DFT results

Within r2SCAN with half a core hole, the mean spectrum of 8 random O atoms in amorphous InGaZnO4 (cooled at 3 K/ps) (defect-free, quenched sample 7, 1 eV broadening, energy scale calibrated to ZnO's measured peak) (remark: not checked against measurements; a learned potential made the glass) is found to have a height of the only peak in the O K-edge absorption cross-section of 0.97 Mb.
Within r2SCAN+rVV10, clean GaN(10-10) with adsorbed H2 (intact molecule, surface coverage 1.01 nm^-2) (remark: at best metastable, as a reacted form is lower in r2SCAN+rVV10) is found to have a shortest nonbonded H···Ga distance between adsorbate H and surface Ga of 2.34 Å and a largest change in H-H bond length on adsorption of 0.018 Å.
Within r2SCAN, P trapped at a vacancy of Nb in NbSi2 in P6222 (remark: not checked against measurements) is found to have a log₁₀ cv for 50% P trapping at 100 °C (cv in vacancies per host atom) of -32.7, a log₁₀ cv for 50% P trapping at 400 °C (cv in vacancies per host atom) of -18.8 and a log₁₀ cv for 50% P trapping at 800 °C (cv in vacancies per host atom) of -12.4.
Within rev-vdW-DF2, Hf(HF)(NH)F adsorbed on Hf/N-terminated HfN(100) (remark: some starts fell apart, so it may be short-lived) is found to have a minimum adsorbate–surface Hf–N distance of 2.08 Å, a shortest Hf-Hf bond length at the adsorbate/surface interface of 3.07 Å, a minimum adsorbate–surface F–Hf distance of 2.23 Å, a minimum adsorbate–surface N–Hf distance of 2.15 Å, a longest intra-adsorbate Hf-F bond length of 2.34 Å and a F-H bond length of the adsorbed species of 0.98 Å.
Within DD-r2SCAN, Co on Al's site in rhombohedral LaAlO3 in R-3c (in its lowest form at each charge) (remark: rough, as the host's stress is far from linear; the supercell may bias an open shell's anisotropy; a doubtful electronic state; not checked against measurements) is found to have a lowest principal value of the force dipole tensor at defect charge q = +1, Fermi level at the top of the valence band (positive when it dilates the crystal) of -1.1 eV, an elastic dipole P_mid (intermediate eigenvalue, positive for outward expansion of the crystal), charge +1, EF = VBM of -0.7 eV and a largest elastic dipole eigenvalue at charge +1, Fermi energy at the valence-band maximum (positive if the lattice expands) of -0.7 eV.
An O atom (bonded to H and C, and to Ga of the surface; donating an H bond to O) of intact adsorbed hexafluoroacetylacetone (enol) on clean β-Ga2O3(010) slab (coverage = 0.73/nm2) was studied in r2SCAN on r2SCAN+rVV10 geometries (remark: the surface is metastable, as it has a lower form; at best metastable, as a reacted form is lower; a bond of the surface opens), where its ground-state QTAIM charge of O equals -1.25 e, its Bader atomic charge q(O) in the core-hole final state, hole charge counted equals -0.74 e and its ΔN_Bader of the adsorbate (core-hole state minus ground state, overestimates charge transfer) equals 0.24.
Within PBEsol on HSE06 geometries, La on Zr's site next to a vacancy of O in monoclinic ZrO2 in P21/c (charge +2, spin 1/2, on the O site with 3 Zr at a mean 2.09 Å, about C1 symmetry, nucleus: O with 2 Zr at 1.98 to 2.19 Å and 1 La at 2.40 Å, 2.43 Å from the atom with the most spin) is found to have a ¹⁷O isotropic hyperfine coupling constant of -21.6 MHz, an axial component of the ¹⁷O hyperfine tensor, (A∥ − A_iso)/2 of -34.1 MHz, a nuclear quadrupole coupling constant of ¹⁷O of -3.52 MHz and a net spin within the atom's Voronoi cell of 0.225 electrons.
A C atom (in C8H23N2Si; bonded to 3 H and C; 4.0 Å above the adsorbate-free surface's top heavy atom; one of 2 alike) of reacted SiH2(NEt2)2 (turned into C8H23N2Si (with H from the slab, on Ru)) on H_fcc/Ru(0001) at θ_H = 1 (coverage = 0.63/nm2) was studied in r2SCAN on r2SCAN+rVV10 geometries (remark: other products may be lower; the hole is probably overscreened in this small cell), where its Bader atomic charge q(C) in the core-hole final state, hole charge counted equals -1.12 e and its ΔN_Bader of the adsorbate (core-hole state minus ground state, overestimates charge transfer) equals 0.39.